DFT results

HfO₂(1̄11) (monoclinic, hydroxylated, terminal OH 2.3/nm², bridging OH 2.3/nm²), band of the O-H stretch of hydrogen-bonded OH bonded to two Hf (the lower in wavenumber of 2 such; one mode per cell) at the reacting site after the step O-H* + MoO2Cl2 → O-MoO2Cl* + HCl, 1.3 nm² cell by rev-vdW-DF2 (remark: the product may have lower forms) => mean length of the stretching bonds 1.005 Å
a-InGaZnO₄ cooled at a rate of 3 × 10¹² K/s, Zn atom (bonded to 5 O; to 4 O without the defect; 3.77 Å from the defect) at an O vacancy (charge 0; the missing O was bonded to 2 Ga and 1 Zn; nearest metals Zn at 1.4 Å, Ga at 1.6 Å, Ga at 2.6 Å, Ga at 3.2 Å and Zn at 3.5 Å) by r²SCAN (remark: not checked against measurements; a learned potential made the glass; with the core hole its sign may differ) => initial-state Zn 1s binding-energy shift (relative to its element's mean in the defect-free film) -0.43 eV, initial-state Zn 1s binding-energy shift (relative to the same atom without the defect) -0.06 eV
clean Ru(0001), reaction C6H13S* → C6H12 + SH* at a full inhibitor layer of hexanethiol (bound by HexSH → C6H13S* + ½ H2; 5.7 per nm²), 1.57 nm² cell by transition-state theory on optB88-vdW//r2SCAN+rVV10 (remark: r2SCAN+rVV10 missed its lab check on layers' densities and losses; other bonds change too; with estimated vibrations) => log10 of the rate constant of desorption of the gaseous product in s⁻¹ (250 °C) 10.9
an isolated pair of neutral B and Bi atoms, lowest electronic state found, spin-unrestricted by scalar-relativistic Hartree-Fock (remark: unlike r2SCAN's) => net number of unpaired spins (1.6 Å apart) 2
2-atom Ru nucleus on a Cu(111) substrate, lowest flat-lying form by r2SCAN+rVV10 => shortest Ru-Ru distance within the cluster 2.30 Å, shortest distance to a surface Cu atom 2.45 Å, net Bader charge on the cluster 0.02 e, net Hirshfeld spin moment on the cluster 4.3 μB, adhesion energy against the free cluster frozen in this shape (positive if bound) 5.49 eV
a-SiO₂ (4.1 OH/nm²), MoCl5 adsorbed on a full inhibitor layer of phenylphosphonic acid (bound by PhPO3H2 + OH* → PC6H6O3* + H2O; 3.4 per nm²), less one molecule per cell,, 1.45 nm² cell by transition-state theory on optB88-vdW//r2SCAN+rVV10 (remark: not checked against measurements; one patch of a glass that a learned potential made; the slab has a lower form; with estimated vibrations) => Arrhenius activation energy of molecular desorption (400 °C) 1.88 eV, log10 of the rate constant of molecular desorption in s⁻¹ (250 °C) -0.5, log10 of the rate constant of molecular desorption in s⁻¹ (400 °C) 3.5, log10 of the rate constant of molecular desorption in s⁻¹ (550 °C) 6.1
single Mg atom on freestanding monolayer h-BN with a divacancy by rev-vdW-DF2 on r2SCAN+rVV10 geometries (remark: the same calculation in r2SCAN+rVV10 missed its lab check) => binding energy (at its deepest site, against the free atom, positive if bound) 5.31 eV, energy relative to the free atom (at the transition state for passing through) -5.06 eV, energy relative to an adatom on the pristine sheet (at its deepest site) -5.16 eV, energy relative to an adatom on the pristine sheet (at the transition state for passing through) -4.91 eV
splitting of RhCl(PF₃)* into RhCl* + PF₃* on the mixed aluminum/rhodium-terminated RhAl(110) surface by optB88-vdW//rev-vdW-DF2 (remark: the same calculation in rev-vdW-DF2 missed its lab check) => activation barrier from the adsorbed reactant 0.81 eV
reaction Ru(acac)2(CO)2* → Ru(CH3C(O)CC(CH3)O)(acac)(CO)2* + H* on Al-terminated RuAl(100) precovered with 1.9 acac per nm², 1.61 nm² cell, acac: acetylacetonate by harmonic transition-state theory on RPBE//rev-vdW-DF2 (remark: the barrier may be too high, as the path starts above the reactants' lowest state; may be too fast, as any rise to the separated fragments isn't counted; the reactant is unbound in this method, so this means little) => log10 of the forward rate constant in s⁻¹ (200 °C) -1.9, log10 of the forward rate constant in s⁻¹ (300 °C) 0.5, log10 of the forward rate constant in s⁻¹ (400 °C) 2.3
self-trapped holes (a peroxide at charge +2) in amorphous In-Ga-Zn oxide (In:Ga:Zn = 2:3:1), on atoms within a few Å of an O site at the top of the valence band, originally bonded to Ga at 1.86 Å, Zn at 1.88 Å, In at 2.06 Å by DD-PBE0 (remark: a learned potential made the glass; not checked against measurements, and a related check on crystals missed; one site in one model; includes a lasting rearrangement of the glass) => transition level below conduction band (+2/0) 2.35 eV, transition level above valence band (+2/0) 1.27 eV
Si(100)-2×1 surface saturated with H–Si–Si–OH dimers, all oriented the same way within a row, C atom (in C2H4O2; bonded to 2 O and C, and to Si of the surface) of reacted acetic acid (inserted into a surface Si-Si bond), coverage 0.85 per nm² by PBEsol ΔSCF on r2SCAN+rVV10 geometries (remark: not checked against measurements; other products may be lower) => core-level C 1s binding-energy shift (relative to C bonded to 2 O and C in gaseous AcOH) -3.43 eV
OH⁻-induced cleavage in water of the Si-Cl bond of Si(OSiH₃)(OH)₂-Cl (a model cluster for SiO₂ containing Cl residues), 3 further explicit waters, etchant at 1 mol/L, direct path with no adduct by DLPNO-CCSD(T)/CBS//B3LYP-D4 plus ωB97M-V/SMD solvation (remark: this method missed its lab check) => Gibbs energy barrier at 25 °C (largest rise from the reactants or any minimum reached first) 51.9 kJ/mol, log10 of the Eyring rate per bond in s⁻¹ (25 °C, 1 mol/L of etchant) 3.7
SiN/Mo(110) adsorption system by rev-vdW-DF2 (remark: this method missed its lab check) => formation energy (against NH3(g), SiH4(g) and H2(g)) -1.69 eV
gas-phase dissociative electron attachment e⁻ + TeMe(NHMe) → Te(NHMe)⁻ + CH3 by r2SCAN-D4//ωB97X-D3(BJ) (remark: not checked against measurements) => thermochemical threshold energy at 0 K 0.41 eV
NbN (space group P-6m2), Ru migration by the vacancy mechanism, on N's site, paired with a vacancy of N by RPBE on r2SCAN geometries (remark: not checked against measurements; a lower path may be missing; activation energies built on it missed their lab check) => migration barrier (within the (001) plane) 3.11 eV, top of the highest hop in which the guest moves (above the lowest guest-vacancy pair) 2.00 eV
beta-Si₃N₄, Au at an interstitial site (Auᵢ), net spin 1 μB at charge -2 and 0 μB at charge -3 by r²SCAN (remark: one charge is never the lowest (negative U); such barriers missed their lab check, and real ones can be far lower) => classical capture barrier from the configuration-coordinate curves (electron capture at charge -2) 0.07 eV, Marcus capture barrier (electron capture at charge -2) 0.06 eV
amorphous Ga-Zn-O with Ga:Zn = 2:1, O atom (neighbours Zn at 1.95 Å (which has 4 O), Zn at 1.98 Å (4 O), Zn at 2.09 Å (3 O), Zn at 2.09 Å (5 O); 2.67 Å from the defect) at interstitial H (charge -1; as H on metal; nearest metals Zn at 1.7 Å, Zn at 1.8 Å, Zn at 1.9 Å, Ga at 3.1 Å and Ga at 3.5 Å) by r²SCAN (remark: such values missed their lab check; a learned potential made the glass; usually not the lowest form at this charge; includes a lasting rearrangement of the glass) => quadrupole coupling C_Q of ¹⁷O 3.02 MHz, field-gradient asymmetry η 0.54
diamond-cubic Ge, Mn at an interstitial site (Mnᵢ), net spin 5 μB at charge +2 and 4 μB at charge +1 by HSE (remark: from an extrapolated curve; such barriers missed their lab check, and real ones can be far lower) => classical capture barrier from the configuration-coordinate curves (electron capture at charge +2) 0.21 eV
BAs (space group F4̄3m), slip by 1/2[11̄0] on the (111) plane, in the shuffle set, under 2% compressive biaxial strain in the plane by r²SCAN => slip vector length 3.316 Å
Ge-doped monoclinic ZrO₂ (P21/c) with 3.12% of cation sites doped and uncompensated O vacancies on 3.12% of O sites, stress-free, one quasi-random Zr31GeO62 cell by HSE06 on r2SCAN+rVV10 geometries (remark: not checked against measurements) => calculated band gap (counting any defect levels) 2.11 eV
pristine NiAl (110) facet, Zn atom (in CH3Zn; bonded to C, and to 2 Ni and Al of the surface) of reacted ZnMe2 (split into CH3Zn (on Al and Ni) and CH3 (on Al and Ni)), coverage 1.08 per nm² by r2SCAN+rVV10 (remark: other products may be lower) => bond length Zn-C 1.94 Å, bond length Zn-Ni (to the surface) 2.47 Å, bond length Zn-Al (to the surface) 2.74 Å, height above the adsorbate-free surface's top heavy atom 1.9 Å
oxygen interstitial near the heterointerface of an amorphous Al₂O₃ film on amorphous InGaZnO₄, 5.3 Å into the amorphous InGaZnO4 from interface 2, bonded to 1 Ga + 1 O + 1 Zn at charge +2, bonded to 1 Ga + 2 In at charge -2 by HSE (remark: one site in one model; the glass itself may hold the carrier; not converged with the cell's size; its depth differs with its charge; this method missed its lab check; includes rebonding) => mass-weighted displacement ΔQ between the charge states (0/-2) 17.3 amu^½ Å
Pd_W in free-standing monolayer 2H-WS₂ by r2SCAN+rVV10 (remark: a lower bound, as the guest's own compounds aren't counted; not checked against measurements) => formation energy when neutral (W-rich, with Pd from fcc Pd) 4.93 eV, formation energy when neutral (S-rich, with Pd from fcc Pd) 2.38 eV
a-InGaZnO (In:Ga:Zn = 1:3:2), In atom (bonded to 5 O; 3.94 Å from the defect) at an O vacancy (charge 0; the missing O was bonded to 3 Ga; nearest metals Ga at 1.4 Å, Ga at 1.6 Å, Ga at 3.3 Å, Zn at 3.3 Å and Zn at 3.3 Å) by r²SCAN (remark: not checked against measurements; a learned potential made the glass; with the core hole its sign may differ) => initial-state In 1s binding-energy shift (relative to its element's mean in the defect-free film) 0.21 eV, initial-state In 1s binding-energy shift (relative to the same atom without the defect) 0.09 eV
freestanding ZrO₂ membrane with (110) faces and 8 cation layers, derived from the polar oIII polymorph (Pca2_1), polar axis c, with 1 H2O taken up on each face per 37 Å² cell by one-shot HSE06 on r2SCAN+rVV10 orbitals and geometries (remark: this method missed its lab check; sensitive to the arrangement of H; the k-mesh can miss a band edge) => ionisation energy (from the bulk band edge, mean of both faces) 7.12 eV
La3Sn5 (space group Cmcm), r2SCAN structure, axes b < a < c by r2SCAN + Boltzmann transport with a constant mean free path (remark: not checked against measurements) => transverse orbital magnetoresistance Δρ/ρ (averaged over three axes, with field times mean free path at 100 T nm) 4.7 %, transverse orbital magnetoresistance Δρ/ρ (averaged over three axes, with field times mean free path at 1000 T nm) 87 %, longitudinal orbital magnetoresistance Δρ/ρ (averaged over three axes, with field times mean free path at 100 T nm) 2.7 %, longitudinal orbital magnetoresistance Δρ/ρ (averaged over three axes, with field times mean free path at 1000 T nm) 39 %
amorphous In-Ga-O with In:Ga = 3:1, In atom (neighbours O at 2.05, 2.06, 2.28, 2.34 and 2.55 Å; H at 1.88 Å; nearest metal In at 3.19 Å; 1.8 Å from the defect) at an O vacancy holding two H (charge +2; as one H on metal and a hydroxyl; the missing O was bonded to 3 In; nearest metals In at 1.8 Å, In at 2.2 Å, In at 2.3 Å, In at 3.7 Å and In at 3.7 Å) by LAK on r2SCAN geometries (remark: such values missed their lab check, which had only other elements; a learned potential made the glass) => quadrupole coupling C_Q of ¹¹⁵In -313 MHz, field-gradient asymmetry η 0.84
gas-phase reaction Mo(SiMe3)F5 → MoF5 + SiMe3 by CCSD(T)//PBE0-D3(BJ) (remark: not checked against measurements) => bond dissociation enthalpy at 298 K 153.3 kJ/mol
solid C8H24GeN4O4 (SMILES CN(C)[O][Ge]([O]N(C)C)([O]N(C)C)[O]N(C)C), molecular crystal, space group P-1, 2 formula units per primitive cell by rev-vdW-DF2 => mean Ge-O bond length 1.800 Å, shortest intermolecular O-H contact 2.37 Å, shortest intermolecular N-H contact 2.70 Å, shortest intermolecular C-H contact 2.82 Å
reaction IrCp(CO)* → Ir(Cp)* + CO* on Ir(211) by harmonic transition-state theory on r2SCAN+rVV10//rev-vdW-DF2 (remark: the same calculation in rev-vdW-DF2 missed its lab check on barriers) => log10 of the forward rate constant in s⁻¹ (200 °C) 7.1, log10 of the forward rate constant in s⁻¹ (300 °C) 8.1, log10 of the forward rate constant in s⁻¹ (400 °C) 8.9, log10 of the backward rate constant in s⁻¹ (300 °C, per site at unit coverages) 3.5
W (space group Im3̄m), P hopping between interstitial positions by PBEsol + harmonic transition-state theory on rescaled r2SCAN geometries and vibrations (remark: not checked against measurements; the barrier differs much at the rougher settings that chose the path; most of the impurity would be trapped at vacancies, so a measured diffusivity would be lower) => log10 of the diffusivity in m²/s (100 °C) -11.9, log10 of the diffusivity in m²/s (400 °C) -9.9, log10 of the diffusivity in m²/s (800 °C) -8.9, activation energy of diffusion (Arrhenius slope at 400 °C) 0.34 eV, log10 of the diffusion prefactor D0 in m²/s (400 °C) -7.3
non-crystalline Rh₆₅O₃₅, melt-quenched, atoms at rest by r2SCAN + Kubo-Greenwood on PBEsol geometries (remark: this method missed its lab check on glasses; a learned potential made the glass) => residual resistivity 156 μΩ cm